Simulation summary

formula & space group & experiment & method & result \\
\hline
monoclinic Na$_{2}$UPuBr$_{8}$ & #10 & - & r2SCAN+U & formation enthalpy -1.8 eV/atom \\
tetragonal YSc$_{2}$Ag & #99 & - & DFT-r2SCAN & saturation magnetization 0.29 T; spin polarisation P(E$_{F}$) 40 % \\
orthorhombic LaRhO$_{3}$ & #74 & LaRhO3 (perovskite, Pnma): band gap = 1.6 eV (approximate value) & DFT-HSE06 & calculated band-gap energy 2.1 eV \\
CsTlMnBr4 & P21/m & - & DFT-HSE06 & calculated band-gap energy 4.3 eV \\
SrBiMn2O6 & Cm & - & r2SCAN+U & mean net atomic charge of Sr from Bader analysis 1.63 e; mean net atomic charge of Bi from Bader analysis 1.94 e; mean net atomic charge of Mn from Bader analysis 1.91 e; mean net atomic charge of O from Bader analysis -1.23 e \\
CsRbCdI4 & P21/m & - & r2SCAN+rVV10 & volume per atom 46 A^3/atom \\
tetragonal Ti$_{2}$PdPt$_{2}$ & #127 & - & DFT-r2SCAN & mean Ti Bader volume 9.4 Å3; mean Pd Bader volume 19.2 Å3; mean Pt Bader volume 21.0 Å3 \\
tetragonal LaCu$_{9}$Si$_{4}$ & #140 & - & DFT-r2SCAN & nearest-neighbour bond length d(Cu–Si) 2.40 angstrom; NN Cu–Cu separation 2.43 angstrom; nearest-neighbour bond length d(La–Cu) 3.29 angstrom \\